GGA-PBEsol predicts that a neutral missing Sc atom (6-fold site) in Cl₈NSc₅ (space group C2/m) (28-atom supercell, elemental reference states) (remark: doubtful) has a formation energy E_f of 1.96 eV.